DFT results

r2SCAN+rVV10 gives SiMe4 adsorbed on a free monolayer of MoS2 (adsorbed without dissociation, 0.72/nm²) a shortest nonbonded distance from adsorbate H to surface S of 2.99 Å.
r2SCAN+rVV10 predicts that SiMe3(NMe2) adsorbed on a free monolayer of WS2 (adsorbed without dissociation, 0.72/nm²) has a shortest nonbonded distance from adsorbate H to surface S of 2.88 Å and a largest change in Si-N bond length on adsorption of 0.012 Å.